Calculated properties

When Be interstitial migration in Nb (space group Im-3m) is calculated with PBEsol on r2SCAN geometries (remark: not checked against measurements), the solution energy at the highest saddle point, relative to bulk Be is 2.50 eV.

When an O atom (bonded to 3 Ga; 3.19 Å from the defect) at an O vacancy (charge +2; the missing O was bonded to 1 In and 2 Ga; nearest metals Ga at 2.5 Å, In at 2.7 Å, In at 3.4 Å, Ga at 3.6 Å and Ga at 3.7 Å) in amorphous oxide of In and Ga in the atomic ratio 1:5 is calculated with r²SCAN (remark: not checked against measurements; a learned potential made the glass; includes a lasting rearrangement of the glass; without the cell's charged background, about 0.2 eV higher per unit of positive charge; with the core hole its sign may differ), the initial-state O 1s core-level shift (CLS) from the mean O binding energy in the defect-free film is -0.51 eV and the O 1s binding energy shift without final-state effects, relative to the same atom in the absence of the defect is -0.46 eV.

We ran HSE06 at r2SCAN's lattice on H(i) in ZrSiO4 (space group I4_1/amd) (charge +1, C1 symmetry, local vibrational mode: the 2nd highest of 4, a bend or wag of H across its bond to O) and found that its harmonic vibrational frequency is 1256 cm⁻¹.

When interstitial Ag at the perfect screw dislocation in ZnS (space group F-43m) (Burgers vector 1/2⟨110⟩, line along ⟨110⟩, core structure: shuffle set, in the middle of a six-membered ring, one defect per 15.2 Å of line) is calculated with HSE06 on r2SCAN geometries (remark: not checked against measurements), the lowest-formation-energy charge state in the dislocation core, EF at midgap is 1 e, the most stable charge state in the bulk with the Fermi level at mid-gap is 1 e, the core-site defect level (+1/0) above bulk Ev is 2.59 eV, the core-site defect level (0/-1) above bulk Ev is 2.69 eV and the +1/-1 charge-state transition energy in the bulk crystal, away from the dislocation, referenced to the bulk valence band edge is 3.23 eV.